DFT (PBEsol) run on TiCrAs2 (Pmc21) finished: net magnetic moment μ = 0.50 μ_B/atom
HSE06 hybrid DFT run on Al2CoSO8 (No. 65), (001) plane strained biaxially by +1.6%, remaining dimensions unchanged finished: net magnetic moment μ = 0.08 μ_B/atom
rMS-RPBEl run on NiMnCoFe3 (No. 99), -1.6% equibiaxial strain in (001) finished: net magnetic moment μ = 1.92 μ_B/atom
r2SCAN meta-GGA run on WCrNi6 (Pmm2), -2% uniaxial strain along [010] finished: net magnetic moment μ = 0.00 μ_B/atom